Calculated properties

crystal & symmetry & functional & maximum local spin moment [μB] \\
\hline
CsRb2MnO4 & I-4, No. 82 & HLE17 & 1.770 \\